DFT (LDA) gives Ge on the P site (Ge_{P}) in orthorhombic CsGaP (cesium gallium phosphide) [Immm] (sublattice concentration 1/10) (remark: doubtful: it includes the strain energy of another functional's geometry) a substitution energy of 1.2 eV. r2SCAN+D4 predicts that the (0 1 0) surface plane of monoclinic Cs2BaI4 (cesium barium iodide) [C2/m] (10.2 Å slab) has an ionization potential of 5.9 eV. DFT-HSE06 predicts that a neutral H-site vacancy (V_{H}) in cubic Li4HF3 [Pm-3m] (32-atom simulation cell, with respect to the elemental phases) has a formation energy of 1.9 eV. PBEsol+SOC gives the (11-20) surface of NaNdSe2 [R-3m] (4.2 Å film) a largest spin moment on one atom of 2.878 μB and a largest orbital moment on one atom, in size of 1.835 μB. DFT-HSE06 gives S on the O site (S_{O}) (site 3 of 4) in triclinic Ag2CuAsO4 [P1] (sublattice concentration 1/16) (remark: doubtful: it includes the strain energy of another functional's geometry) a substitution energy of 1.3 eV. DFT-PBEsol gives trigonal GaSiO3 [P-31m] a formation energy of -2.4 eV per atom. PET-OMAD-S (machine-learned potential) gives tetragonal Hf-Nb-Ga compound HfNb2Ga2 [P4/mbm] a formation energy of -0.4 eV per atom. DFT-HSE06 gives a neutral Se-site vacancy (V_{Se}) (next to 2 Mg, 3 Pb and 1 Sn) in triclinic MgPb2SnSe4 (magnesium lead tin selenide) [P-1] (32-atom supercell) a mean outward shift of the defect site's first shell of neighbours of -0.036 Å and a largest shift of a host atom of 0.384 Å. DFT-PBEsol gives La on the Y site (La_{Y}) in tetragonal Mg2YGe2 (magnesium yttrium germanide) [I4/mmm] (sublattice concentration 1/5) a substitution energy of -0.5 eV. DFT-r2SCAN gives the (1 0 1) surface plane of tetragonal ordered CoGe0.2Si0.8 [P4/m] (9.7 Å slab) a work function of 4.7 eV. PET-MAD-S 1.6 (machine-learned potential) predicts that the (1 1 1) surface plane of cubic Ra-Sn compound Ra2Sn [Fm-3m] (4.9 Å slab) has a surface energy of 0.3 J/m². DFT-r2SCAN gives the (1 0 0) surface plane of tetragonal Nb2PdSi2 (niobium palladium silicide) [P4/mbm] (19.1 Å slab) a work function of 3.8 eV. DFT-HSE06 predicts that the (100) surface of MgAc2O4 [I4/mmm] (5.9 Å film) has an ionization potential of 4.1 eV. DFT-PBEsol gives a neutral Zn-site vacancy (V_{Zn}) (site 3 of 3) in monoclinic MgCd2Zn3Se6 (magnesium cadmium zinc selenide) [Cm] (36-atom supercell) (remark: doubtful: the moment doesn't fit the electron count, so bands are partly filled on this k-mesh) a calculated widest gap near the Fermi level of 1.139 eV and a calculated gap between filled and empty levels of 0.000 eV. DFT-PBEsol predicts that Li6Zn5Sn [Immm] has a calculated band gap of 0.0 eV. MS-PBEl gives the (1 1 0) surface plane of tetragonal MnNiN2 (manganese nickel nitride) [I-42d] (9.0 Å slab) a density of states within about 0.2 eV of the Fermi level of 0.627 states/eV per atom.